Simulation summary

monoclinic HfO2, complex formed by Zr substituting for Hf and a N interstitial, charge +2, spin 1/2, about C1 symmetry, nucleus: O with 3 Hf at 2.08 to 2.26 Å and 1 Zr at 2.20 Å, 2.42 Å from the atom with the most spin by PBEsol on HSE06 geometries => ¹⁷O isotropic hyperfine coupling constant -12.6 MHz, ¹⁷O anisotropic HFCC A_aniso (A∥ = A_iso + 2A_aniso) -4.01 MHz, oxygen-17 quadrupole coupling constant (QCC) -1.06 MHz, net spin within the atom's Voronoi cell 0.024 electrons
θ-Al2O3 in C2/m, Ga on Al's site next to Mg on Al's site, charge +1, spin 1, on the Al site with 4 O at a mean 1.77 Å and the Al site with 6 O at a mean 1.93 Å, about C1 symmetry, nucleus: O with 3 Al at 1.77 to 1.87 Å, 2.63 Å from the atom with the most spin by HSE => ¹⁷O isotropic hyperfine coupling constant -5.13 MHz, ¹⁷O anisotropic HFCC A_aniso (A∥ = A_iso + 2A_aniso) -5.17 MHz, oxygen-17 quadrupole coupling constant (QCC) 3.81 MHz, quadrupolar asymmetry parameter η_Q 0.38, net spin within the atom's Voronoi cell 0.057 electrons, PAW-sphere s spin population of the atom 0.002 electrons